DFT results

With PBEsol on HSE06 geometries, we obtain for Zr on Al's site next to a vacancy of Al in wurtzite AlN (P63mc) (charge -1, spin 1/2, about C1 symmetry, nucleus: N with 4 Al at 1.89 to 1.90 Å, 2.89 Å from the atom with the most spin, the higher in isotropic coupling's size of 2 such) an isotropic part of the nitrogen-14 hyperfine tensor of 3.39 MHz, an axial part b of the ¹⁴N hyperfine interaction (A∥ = a_iso + 2b) of 2.16 MHz, a quadrupolar coupling constant C_Q for nitrogen-14 of -0.04 MHz and a Voronoi atomic spin population ρ of 0.040 electrons. Calculations on the wet chemical oxidation of the In-P bond in InP (cluster model In(OH)2(H2O)-PH2) by aqueous H2O2 (1 further explicit water, etchant at 1 mol/L, multistep oxidation) with ωB97M-V/SMD//B3LYP-D4 (remark: this method missed its lab check; probably too high, as this functional overestimates saddles with a long O-O bond; the metal has fewer neighbors than in many solids, so may react far more easily than its film; the metal may hold too few waters; ωB97M-V's barriers on metals are below measured ones) yield a Δ‡G at 25 °C (greatest increase from the reactants or any preceding local minimum) of 122.1 kJ/mol and a decadic logarithm of the Eyring–Polanyi rate per bond in s⁻¹ at 25 °C with etchant at 1 mol dm⁻³ of -8.6. With LAK on r2SCAN geometries, we obtain for an O atom (bonded to 1 Ga and 2 Zn; to 2 Ga and 2 Zn without the defect; 3.69 Å from the defect) at interstitial H (charge +1; as a hydroxyl; nearest metals Ga at 2.3 Å, Ga at 2.3 Å, Zn at 2.4 Å, Ga at 2.7 Å and Zn at 3.0 Å) in amorphous Ga-Zn mixed oxide with a molar Ga-to-Zn ratio of 1:1 (remark: such values missed their lab check; a learned potential made the glass; includes a lasting rearrangement of the glass) a ¹⁷O C_Q of -3.99 MHz. Calculations on gaseous P(iPr)3 (name: triisopropylphosphine) with ωB97X-D3(BJ) yield a shortest centre–ligand P–C bond distance of 1.860 Å, a maximum P–C distance (central atom to ligand) of 1.871 Å, a smallest angle subtended at phosphorus by two bonded carbon atoms of 103 degrees and a widest C–P–C angle of 104 degrees. Calculations on the band of the Si-O stretch of O bonded to Hf and Si (the lower in wavenumber of 2 such; one mode per cell) at the reacting site after the step O-H* + O-Hf(OH)3* → (O)2Hf(OH)2* + H2O (earlier: HfCl4 binds at O-H and loses Cl as HCl, then H2O replaces the grafted group's Cl with OH, releasing HCl (three times)) on amorphous SiO2 with 4.1 OH/nm² (lateral cell size 1.5 nm²) with PBEsol (remark: not checked against measurements; one small patch, and a learned potential made the glass; the product may have lower forms) yield an integrated IR absorption intensity per cell, polarised along the surface normal of 19 km/mol. With HSE06 on r2SCAN geometries, we obtain for a Ga atom (bonded to 4 O; 3.29 Å from the defect) at interstitial H (charge -1; as a hydroxyl; nearest metals Ga at 2.4 Å, Ga at 2.5 Å, In at 2.6 Å, In at 2.9 Å and Ga at 3.3 Å) in a-In–Ga–Zn–O with cation ratio In:Ga:Zn = 3:2:1 (remark: such values missed their lab check; a learned potential made the glass; metals trap two of the electrons, and in HSE06 such forms are almost never as stable as charge +1) a ⁷¹Ga quadrupole coupling constant (C_Q) of -9.8 MHz. Calculations on a Zn atom (bonded to 4 O at 1.89 to 2.15 Å) in amorphous Ga-Zn oxide (Ga:Zn = 1:2) (defect-free, quenched sample 7) with LAK on r2SCAN geometries (remark: such values missed their lab check; a learned potential made the glass) yield a ⁶⁷Zn quadrupolar coupling constant C_Q of 27.7 MHz. Calculations on Ti replacing Ge in α-quartz GeO2 (charge +1, spin 1/2, about C1 symmetry, nucleus: Ge with 4 O at 1.71 to 1.85 Å, 1.85 Å from the atom with the most spin) with HSE06 (remark: a lower, rearranged state exists; the isotropic part lacks core polarization) yield an a_iso(⁷³Ge) of 11.7 MHz and an anisotropic ⁷³Ge hyperfine coupling constant b (A∥ = a + 2b) of 0.38 MHz. With PBEsol on HSE06 geometries, we obtain for In replacing Hf adjacent to Cu in an interstitial position in m-HfO2 (charge -1, spin 1/2, about C1 symmetry, nucleus: In with 7 O at 2.16 to 2.34 Å and 1 Cu at 2.58 Å, part of the defect, 2.58 Å from the atom with the most spin) (remark: this charge is never the stable one) a NQCC of ¹¹⁵In of -79.3 MHz and a Voronoi atomic spin population ρ of 0.003 electrons. Calculations on the etch step (*N)2(*NH)Si(OCH3) + HF(g) → (*N)2SiF(OCH3)···*NH2 (HF adding across the Si-N back bond (to *NH)) on β-Si3N4(0001) with 6.0 NH2 and 6.0 NH per nm² (1.50 nm² cell) with transition-state theory on rev-vdW-DF2//r2SCAN+rVV10 (remark: r2SCAN+rVV10 missed its lab check on barriers) yield a decadic logarithm of the barrier-crossing rate constant in s⁻¹ from the adsorbed state at 25 °C of -12.5, a decadic logarithm of the barrier-crossing rate constant in s⁻¹ from the adsorbed state at 250 °C of -1.8 and a decadic logarithm of the barrier-crossing rate constant in s⁻¹ from the adsorbed state at 600 °C of 3.9. Calculations on Cd migration by the vacancy mechanism in TiN (Fm-3m) (on N's site, paired with a vacancy of N, rich limits set by the pure elements or spontaneous vacancies, ignoring other compounds) with PBEsol on r2SCAN geometries (remark: the same calculation in r2SCAN missed its lab check; diffusion in real samples may be far faster) yield a Q with thermal equilibrium vacancies (Ti-rich limit) of 3.20 eV and a Q with thermal equilibrium vacancies (N-rich limit) of 5.74 eV. Calculations on a rearranged form of bare monoclinic ZrO2(001), after replacing 2.8 O per nm² by 2 Br each (1.07 nm² cell) with r2SCAN+rVV10 (remark: a rebuilt layer, which a real surface needn't reach) yield a pre-modification mean Bader charge of surface Zr that becomes bonded to 2 added Br of 2.61 e, a Q_Bader (mean, after modification) of surface Zr bonded to 2 added Br of 2.56 e, a pre-modification average Zr–O back-bond distance (bonds that remain unbroken) at surface Zr sites that bind 2 added Br of 2.133 Å and an avg. Zr-O back bond length, modified surface, intact bonds, surface Zr with 2 added Br of 2.129 Å. Calculations on a single Cr adatom on monolayer 1T-PtS2 with rev-vdW-DF2 (remark: the same calculation in r2SCAN+rVV10 missed its lab check on barriers; a closer site of lower spin may have been missed) yield a lowest hopping diffusion barrier of 0.219 eV. With HSE06 on r2SCAN geometries, we obtain for an In atom (neighbours O at 2.13, 2.22, 2.22 and 2.25 Å; H at 1.95 Å; nearest metal Zn at 3.15 Å; 1.95 Å from the defect) at an O vacancy with one H 3.6 Å away (charge 0; as H on metal; the missing O was bonded to 2 In and 2 Zn; the metals nearest to the vacant site are In at 1.9 Å, In at 2.2 Å, Zn at 2.3 Å, Zn at 2.5 Å and In at 3.5 Å) in a-In–Ga–Zn–O with cation ratio In:Ga:Zn = 1:1:4 (remark: not checked against measurements; a learned potential made the glass; it may ionize in a larger cell; this method's Ga and In couplings were 30 to 70% too small in two measured radicals; the isotropic part lacks core polarization; this form is never the stable one in HSE06) an isotropic hyperfine interaction with the indium-115 nucleus of 1090 MHz, a smallest-magnitude eigenvalue of the In-115 hyperfine matrix of 1035 MHz, a ¹¹⁵In A-tensor principal value (middle by absolute value) of 1037 MHz and a ¹¹⁵In hyperfine coupling tensor principal component (largest in magnitude) of 1198 MHz. With HSE06 ΔSCF on r2SCAN geometries, we obtain for Mg replacing Ga adjacent to F in an interstitial position in α-GaN (charge 0, atom: N with 1 F at 1.51 Å and 3 Ga at 1.96 to 2.01 Å, 1.5 Å from the defect) (remark: such values missed their lab check) a N 1s core-level shift (CLS) referenced to the ideal bulk crystal of 2.59 eV. With LAK on r2SCAN geometries, we obtain for an O atom (bonded to 2 In and 2 Ga; 3.54 Å from the defect) at interstitial H (charge +1; as a hydroxyl; nearest metals Zn at 2.4 Å, Zn at 2.5 Å, In at 2.5 Å, Ga at 2.7 Å and In at 2.7 Å) in amorphous In-Ga-Zn oxide (In:Ga:Zn = 2:1:3) (remark: such values missed their lab check; a learned potential made the glass; includes a lasting rearrangement of the glass) a ¹⁷O C_Q of 2.73 MHz. Calculations on oxygen interstitial near the heterointerface of an amorphous ZrO2 film on amorphous Al2O3 (host: amorphous Al2O3, depth from interface 1: 1.5 Å, coordination at charge +2: 1 Al + 3 Zr, at charge -2: 3 Al + 1 Zr) with HSE06 (remark: one site in one model; the defect moves or rebonds away from this site; not converged with the cell's size; its depth differs with its charge; this method missed its lab check) yield an effective U for charge state 0 of 1.85 eV. With r2SCAN+rVV10 on r2SCAN geometries, we obtain for Ti_i in amorphous Si3N4 (q = +2 e, Fermi level in mid-gap, arithmetic mean over the global-minimum sites of the cells) (remark: not checked against measurements; a learned potential made the glass; the guest binds to a flaw of the glass in some cells; charge or spin leaves the guest in some cells) a heat of solution relative to bulk Ti of 0.07 eV and a solution energy relative to a free titanium atom of -4.80 eV. With transition-state theory on HSE06-D3(BJ)//r2SCAN+rVV10, we obtain for the reaction Si-H* + AlMeCl2 → Si-AlCl2* + CH4 (ligand exchange on a hydrogen-ended surface) on H/Si(100)-(2×1) with one H at each end of every dimer (periodic cell with a 1.18 nm² cross section) (remark: not checked against measurements) a decadic logarithm of the unimolecular rate constant (s⁻¹) for reaction of the adsorbed complex at 300 °C of 0.8 and a decadic logarithm of the unimolecular rate constant (s⁻¹) for reaction of the adsorbed complex at 400 °C of 2.6. Calculations on antipolar orthorhombic (Pbca) ZrO2 with Ba on 3.12% of the cation sites and Mo on 3.12% of the cation sites (stress-free, one quasi-random Zr30BaMoO64 cell) with r2SCAN+rVV10 (remark: not checked against measurements) yield an energy referenced to the polar Pca21 structure of -17.5 meV per formula unit. Calculations on Ir replacing Sr in cubic SrTiO3 (using elemental reference phases for the atomic chemical potentials) with HSE06 (remark: an unsure finite-size correction; a hybrid suits this metal reservoir poorly; not checked against measurements) yield a formation energy at the VBM for charge state +5 of 1.88 eV. With r2SCAN-D4/SMD//B3LYP-D4, we obtain for the cleavage of the Si–Si bond in the Si cluster model Si(OH)3-SiH(SiH3)2 by HF in water (with 3 extra explicit water molecules and 1 M etchant, via an associative route) (remark: this method missed its lab check; in ωB97M-V/SMD it lies below a neighboring minimum, so is no barrier from that side) a Gibbs free energy change at 25 °C from the isolated reactants to the third transition state (transfer of hydrogen) of 20.0 kJ/mol. With DD-r2SCAN, we obtain for Mn replacing Hf in hafnon (HfSiO4) (total magnetization (μB): 5 for q = +2, 4 for q = +1) (remark: the spin is unsure; such values missed their lab check) an E(q = +1, R_eq of q = +2) − E(q = +1, R_eq of q = +1) of 1.88 eV. With PBEsol, we obtain for nitrogen-doped polar orthorhombic HfO2 (space group Pca2_1), N on 3.12% of anion sites, compensating V_O on 1.56% of O sites (constrained to polar-phase (001) (ε_biaxial = 0%), own most stable orientation, Hf32O61N2 per cell) (remark: not checked against measurements) a minimum pseudocubic lattice parameter of 5.020 Å, a middle pseudocubic lattice parameter of 5.060 Å and a largest of the three pseudocubic cell lengths of 5.224 Å.